We ran HSE on a (1 0 0) slab of PtZr2Si2 (Immm) (3.8 Å film) and found that its calculated E_gap is 0.0 eV.